At the WC level, TaNb3O8F4 in Pmm2 shows a calculated smallest direct gap of 1.915 eV.